Simulation summary

| Formula | Space group | System | Method | Result |
|---|---|---|---|---|
| BaLa2Ag | P4mm | - | r2SCAN+SOC | density of electronic states g(E) within roughly 0.2 eV on either side of the Fermi level 1.285 states/eV per atom; mean Fermi speed 2.701 10⁵ m/s |
| CdZn2S3 | I-4m2 | biaxial ε_∥ = +1.5%, (001) plane | DFT-LDA | hole effective mass m_h* harmonically averaged over directions 0.325 mₑ; strain energy per atom 2.240 meV atom⁻¹; avg. in-plane stress (+ = tension) 1.155 GPa |
| BaMgYWO6 | Cm | - | HSE | volume 13.2 A^3/atom |
| ordered CaS0.75Se0.25 | P4/mmm | at 0.5 GPa | r2SCAN+D4 | static dielectric constant 10.8 |